Computed values

PBEsol predicts that Ga4NPAs2 (P3m1) has a mean density of states in a window of roughly ±0.2 eV centred on EF of 0.078 states/eV per atom.
r2SCAN+SOC gives Rh2Al2Sn (P-3m1) a mean density of states in a window of roughly ±0.2 eV centred on EF of 0.409 states/eV per atom.